Computed values

N3 W1 Y1 [C2/c] by hybrid DFT (HSE06) → calculated lowest direct bandgap 3.55 eV, calculated band gap including spin-orbit coupling 3.37 eV, calculated Eg^dir (with SOC) 3.52 eV
Ce1 F8 Na2 V1 [P2/m] by hybrid DFT (HSE06) → calculated lowest direct bandgap 2.87 eV